Calculated properties

crystal & space group & system & functional & shear modulus μ [GPa] & elastic modulus [GPa] & measured \\
\hline
Na$_{6}$SbSI & F$\bar{4}$3m & - & r2SCAN+rVV10 & 7.3 & 19 & - \\
BaNiC2 & Amm2 & - & r2SCAN+rVV10 & 60 & 150 & - \\
LiZn$_{4}$As$_{3}$ (lithium zinc arsenide) & R$\bar{3}$m & - & r2SCAN & 28 & 71 & - \\
ScCrC2 & P63/mmc & - & PBE & 133.2 & 330 & - \\
Li-Ir compound LiIr & Pm$\bar{3}$m & - & PBE & 37 & 103 & - \\
PtTi$_{2}$O$_{6}$ (platinum titanium oxide) & P$\bar{3}$1m & - & r2SCAN+rVV10 & 37 & 94 & - \\
double perovskite NaBa$_{2}$ReO$_{6}$ & - & - & r2SCAN & 53.4 & 135 & - \\
NiPt3S4 & P42/m & - & r2SCAN & 52 & 140 & - \\
4H-CdI$_{2}$ & - & - & r2SCAN+rVV10 & 10 & 24 & CdI2 (CdI2 type, P-3m1): shear modulus = 8.51 GPa (298 K, Hill average from single-crystal constants, Brillouin scattering) \\
ZnGa$_{2}$Se$_{4}$ (zinc gallium selenide) & P$\bar{4}$2m & - & r2SCAN+rVV10 & 30 & 76 & - \\
CsTlCd$_{2}$Cl$_{6}$ (cesium thallium cadmium chloride) & P2$_{1}$/m & without spin polarization & r2SCAN & 5 & 13 & - \\
NaCoC2O6 & R3, rhombohedral & - & r2SCAN & 42 & 106 & - \\
CaRhPdP$_{2}$ (calcium rhodium palladium phosphide) & I$\bar{4}$m2 & - & r2SCAN & 48 & 128 & - \\
Pa$_{2}$OsAs (protactinium osmium arsenide) & R$\bar{3}$m & - & r2SCAN & 36 & 98 & - \\
ReOs$_{3}$Si$_{3}$As & R3 & - & r2SCAN+rVV10 & 75 & 202 & - \\
Cr-Ni-Zn compound Cr$_{8}$NiZn & P4mm & - & PBE & 102 & 251 & - \\